compound; space group; method; result
tetragonal Al3NiCoRu; P4mm, tetragonal; MACE-MPA-0 (machine-learned potential); "elastic stiffness constant C44 111.5 GPa; ν_H 0.263; v_L (polycrystal) 6.850 km/s; transverse acoustic velocity v_T in polycrystalline form 3.886 km/s; Debye temperature from elastic constants 554.8 K"
Ga8N5P3; P3m1; PET-OMAD-S+D3(BJ) (machine-learned potential); "elastic stiffness constant C44 53.26 GPa; ν_H 0.292; Vickers hardness (empirical model) 9.457 GPa; v_L (polycrystal) 6.303 km/s; transverse acoustic velocity v_T in polycrystalline form 3.417 km/s; Debye temperature from elastic constants 471.6 K"
cubic SnNiCu2; F-43m, cubic; DFT (PBE); "elastic stiffness constant C44 73.10 GPa; ν_H 0.410"
Cd2HgS2Te; P3m1; DFT (r2SCAN); "elastic stiffness constant C44 12.38 GPa; ν_H 0.372; v_L (polycrystal) 3.441 km/s; transverse acoustic velocity v_T in polycrystalline form 1.555 km/s; Debye temperature from elastic constants 170.6 K"